Computed values

W(110) bonded to rock salt-structured KCl(001)
functional: r2SCAN+rVV10
remark: this method failed a lab check: a work of adhesion's change between two substrates
work of separation: 0.430 J/m²
work of adhesion (at most twice the metal's surface energy): 0.432 J/m²
contact angle: 153 degrees

P-3m1 ZrTe<sub>2</sub>(0001) covered by Fm-3m Pt(111), coincidence cell 2
functional: r2SCAN+rVV10
work of separation: 1.27 J/m²
shortest distance across: 2.59 Å
contact potential: 0.875 eV

F-43m CdTe(110) covered by Pm-3m Fe<sub>4</sub>N(110)
functional: r2SCAN+rVV10
remark: this method failed a lab check: work of separation
work of separation: 1.77 J/m²

Pm-3m MgAu(110) on Im-3m W(100), fit 4
functional: r2SCAN+rVV10
work of separation: 3.10 J/m²
shortest distance across: 2.66 Å
contact potential: 0.0379 eV

Cmcm FeAl<sub>6</sub>(001) covered by Pm-3m NiAl(110)
functional: r2SCAN+rVV10
work of separation: 2.89 J/m²
shortest distance across: 2.39 Å
contact potential: 0.289 eV

I4/mmm Sr<sub>3</sub>Ti<sub>2</sub>O<sub>7</sub>(001) covered by P6<sub>3</sub>mc MgTe(11-20)
functional: r2SCAN+rVV10
work of separation: 0.726 J/m²
shortest distance across: 1.99 Å
interface dipole: 3.22 eV

P6<sub>3</sub>/mmc Cr<sub>2</sub>AlC(0001) covered by I4<sub>1</sub>/amd Sn(100), coincidence cell 2
functional: r2SCAN+rVV10
work of separation: 3.27 J/m²
shortest distance across: 2.60 Å
contact potential: -0.509 eV

Im-3m Fe(110) covered by C2/m TaTe<sub>2</sub>(20-1)
functional: r2SCAN+rVV10
work of separation: 1.65 J/m²
shortest distance across: 2.58 Å
contact potential: -0.0704 eV